First-principles data

Within hybrid DFT (HSE06), Ga3AsP2 in P63mc is found to have a calculated energy band gap of 1.93 eV.
Within TASK, BeAlAsTe in R3m is found to have a calculated energy band gap of 2.42 eV.
AlSi2C2N in P3m1 was studied in an optimally tuned hybrid, where its calculated energy band gap equals 2.84 eV.
Within hybrid DFT (HSE06), MgCdZn2Sb4 in P21 is found to have a calculated energy band gap of 0.71 eV.
Within DFT (r2SCAN), Sc2Be4C5 in C2/m is found to have a calculated energy band gap of 0.00 eV.
InC3Te in P-6 was studied in hybrid DFT (HSE06), where its calculated energy band gap equals 0.00 eV.
Within hybrid DFT (HSE06), Bi12WMo3Te2O36 in P1 is found to have a calculated energy band gap of 2.97 eV.
Au3TaTe4 in P-43m was studied in hybrid DFT (HSE06), where its calculated energy band gap equals 1.76 eV.
RbNaNb2Se4 in P21/m was studied in r2SCAN+rVV10, where its calculated energy band gap equals 0.00 eV.
Within hybrid DFT (HSE06), CaPb4Se5 in P4/nmm is found to have a calculated energy band gap of 0.99 eV.
Zr4CN2Cl2 in P-3m1 was studied in r2SCAN+D4, where its calculated energy band gap equals 0.00 eV.
breyite (CaSiO3) in P-1 was studied in hybrid DFT (HSE06), where its calculated energy band gap equals 6.59 eV.
In4SnTe4 in I-4 was studied in hybrid DFT (HSE06), where its calculated energy band gap equals 1.27 eV.
Within hybrid DFT (HSE06), Ga2Te3 in Imm2 is found to have a calculated energy band gap of 0.95 eV. Experimentally, Ga2Te3 (F-43m) has a band gap of 1.1 eV (298 K).
Sr4La4Al6WSiO24 in Cmmm was studied in hybrid DFT (HSE06), where its calculated energy band gap equals 3.48 eV.
CsLiBe2I3BrCl2 in P1 was studied in r2SCAN+rVV10, where its calculated energy band gap equals 4.80 eV.